Computed values

Off-center Cl on Al's site in Al6Re in Cmcm (the 8e Al site) was studied in PBEsol (remark: not checked against measurements; a lower pair with a displaced host atom isn't counted), where its relative formation energy of Cl (most stable site = 0) under extreme Al-rich conditions, at which a native defect forms at no energy cost equals 1.61 eV, its relative formation energy of Cl (most stable site = 0) under extreme Re-rich conditions, at which a native defect forms at no energy cost equals 0.48 eV and its relative formation energy of Cl (most stable site = 0) at chemical potentials midway between the two limits equals 0.69 eV.

An interstitial Cl atom in Al2Au in Fm-3m, #225 (having pushed one Au off its site) was studied in PBEsol (remark: not checked against measurements), where its relative formation energy of Cl (most stable site = 0) under extreme Au-rich conditions, at which a native defect forms at no energy cost equals 1.04 eV, its relative formation energy of Cl (most stable site = 0) under extreme Al-rich conditions, at which a native defect forms at no energy cost equals 1.40 eV and its relative formation energy of Cl (most stable site = 0) at chemical potentials midway between the two limits equals 0.60 eV.